| Crystal | System | Method | Total spin moment for q = 0 [Bohr magnetons] | Total spin moment for q = -1 [Bohr magnetons] | Total spin moment for q = -2 [Bohr magnetons] |
|---|---|---|---|---|---|
| tetragonal rutile tin dioxide | Mg-for-Sn substitution | DFT-HSE06 | 2 | 1 | 0 |